Computed values

ZrLiON in Cmcm by diffusion Monte Carlo on cohesion (with LDA's fixed nodes) => E_coh (DMC) 6.15 eV atom⁻¹
Ag2MgO2 in P41212 by r2SCAN+rVV10 => formation energy from the elements -1.2 eV atom⁻¹
Bi3BaTe3IF4 in P3m1 by HSE06 => theoretical lowest direct bandgap 1.92 eV, theoretical band gap with SOC 1.01 eV
PbCdNi2(111) in Fm-3m, no spin by r2SCAN+rVV10 => surface formation energy 1.0 J m-2